an S vacancy with added NH near the interface of amorphous Al2O3 on monolayer MoS2, 1.5 Å into the monolayer MoS2 from interface 1; r2SCAN+rVV10 (remark: one site in one model; not checked against measurements); binding energy (positive if bound) relative to a free NH radical, charge 0 before and after 6.41 eV; binding energy (positive if bound) relative to a free NH radical (Fermi level at mid-gap of monolayer MoS2) 6.41 eV
an O vacancy with added NH near the interface of orthorhombic HfO2(100) on amorphous SiO2, 0.3 Å into the orthorhombic HfO2 from interface 1; HISS (remark: one site in one model; the passivant doesn't stay bonded at the defect; includes a wider rearrangement of the stack; its depth differs with its charge; not checked against measurements); binding energy (positive if bound) relative to a free NH radical (Fermi level at the VBM of orthorhombic HfO2) 6.19 eV
V_O–NH complex near the HfO<sub>2</sub>/Si(001) interface, in amorphous HfO<sub>2</sub>, 0.3 Å from interface 1, where the upper (001) face of Si meets HfO<sub>2</sub>; HSE06 hybrid DFT (remark: one site in one model; the defect moves or rebonds away from this site; a nearby site is lower; the passivant doesn't stay bonded at the defect; includes a wider rearrangement of the stack; its depth differs with its charge; not checked against measurements); binding energy (positive if bound) relative to a free NH radical, Fermi level at the VBM of Si 7.67 eV; energy to remove the bound NH as a free radical, with E<sub>F</sub> at mid-gap of Si 6.55 eV
O vacancy with added NH near the interface of amorphous SiO<sub>2</sub> on single-layer MoS<sub>2</sub>, in the amorphous SiO<sub>2</sub>, 1.8 Å away from interface 1; HSE06+D3(BJ) (remark: one site in one model; includes a wider rearrangement of the stack; not checked against measurements); binding energy (positive if bound) relative to a free NH radical (Fermi level at the VBM of monolayer MoS2) 5.92 eV